First-principles data

Within rev-vdW-DF2, NH₂NH(ads) → NHNH(ads) + H(ads) on the Rh(211) surface (remark: not checked against measurements) is found to have a ΔEr (each adsorbed species calculated separately) of -0.28 eV.

the reaction MoO2(acac)2* + O* → MoO2(acac)* + CH3C(O)2CHC(CH3)O* on Mo(321) (acac: acetylacetonate) was studied in rev-vdW-DF2 (remark: this method puts whole depositions too far uphill), where its ΔEr (each adsorbed species calculated separately) equals -1.05 eV.

the reaction Ru(CH2CHCHCH2)(PhEt)* + O* → Ru(CH2CHCHCH2)* + cyclo[C(CH2CH3)CH(O)CHCHCHCH]* on Ru(10-11) (PhEt: ethylbenzene) was studied in optB88-vdW//rev-vdW-DF2 (remark: this method puts whole depositions too far uphill), where its ΔEr (each adsorbed species calculated separately) equals 0.85 eV.

Within r2SCAN+rVV10, the reaction EtOH → OEt* + H* (by O-H scission; EtOH = ethanol) on amorphous MoO₃ with 4.1 OH/nm² (model of the native oxide on Mo) (cell footprint 1.46 nm²) (remark: not checked against measurements; one patch of a glass that a learned potential made) is found to have a ΔE_rxn (separated reactants → adsorbed products) of -0.83 eV.

the reaction CH3CH* → CH3C* + H* on Ni/Si-terminated NiSi(111) was studied in r2SCAN+rVV10//rev-vdW-DF2 (remark: not checked against measurements), where its ΔEr (each adsorbed species calculated separately) equals -0.01 eV.

The reaction O-[C4H12NSi]* + HfCl4 → O-HfCl3* + [C4H12NSi]Cl at a full inhibitor layer of bis(dimethylamino)dimethylsilane (bound by SiMe2(NMe2)2 + H* → SiC4H12N* + C2H7N; 3.1 per nm²), less one molecule per cell, on a-Ta₂O₅ slab with 4.7 surface OH per nm² (cell footprint 1.27 nm²) was studied in HSE06-D3(BJ)//r2SCAN+rVV10 (remark: not checked against measurements; one patch of a glass that a learned potential made; other bonds change too; the slab has a lower form), where its overall reaction energy, separated reactants to separated products equals -0.82 eV.

Within r2SCAN+rVV10//rev-vdW-DF2, dissociation of adsorbed SiI₄ into SiI₃* and I* on Si-terminated NiSi₂(111) (remark: not checked against measurements; an adsorbate has partly split) is found to have a ΔEr (each adsorbed species calculated separately) of -1.51 eV.

Within RPBE//rev-vdW-DF2, RuCl₂(CO)(a) → RuCl(CO)(a) + Cl(a) on the (110) face of CsCl-prototype RuSi terminated by both Ru and Si (remark: this method puts whole depositions too far uphill) is found to have a ΔEr (each adsorbed species calculated separately) of 0.13 eV.

The reaction Si-O + HF → Si-F + H-O of one molecule with one Si-O bond in OSG (SiCOH) with two methyl groups per three Si atoms (modeled as Si₂₇C₁₈O₄₅H₅₄) (attack on Si bonded to 3 O and 1 C, cleaving one typical 1.63 Å bond to O that bridges 2 Si at 145°) was studied in r2SCAN on r2SCAN+rVV10 geometries (remark: the same calculation in r2SCAN+rVV10 missed its lab check on reaction energies; the glass is a bond-switching model), where its reaction energy relative to the gas-phase molecule and the pristine glass (negative = exothermic) equals -0.22 eV.

dissociation of adsorbed SiHCl₂ into SiCl₂* and H* on Si-terminated NbSi₂(101̄2) was studied in optB88-vdW//rev-vdW-DF2 (remark: not checked against measurements), where its ΔEr (each adsorbed species calculated separately) equals -0.19 eV.

Within rev-vdW-DF2 on r2SCAN+rVV10 geometries, the reaction Si-O + HF → Si-F + H-O of one molecule with one Si-O bond in B/P co-doped amorphous silica (3 B and 2 P per 14 Si, Si₂₈B₆P₄O₇₅ supercell) (avg. over 3 typical bond sites) (remark: the same calculation in r2SCAN+rVV10 missed its lab check on reaction energies; the glass is a bond-switching model) is found to have a reaction energy relative to the gas-phase molecule and the pristine glass (negative = exothermic) of 0.04 eV.

Within r2SCAN+rVV10, the etch step (*Ge)2(*GeCl)SiCl → the surface without it + SiCl2(g) (SiCl2 leaving, with its neighbour's Cl; Ge in place of three of the site's Si neighbours) on Si(100)-(2×1), with one Cl on each dimer atom (1.18 nm² cell) (remark: this method missed its lab check on desorption; for the first to leave a perfect terrace) is found to have an energy change of reaction through to fully separated products of 4.34 eV and an E_des of the gaseous product of 0.59 eV.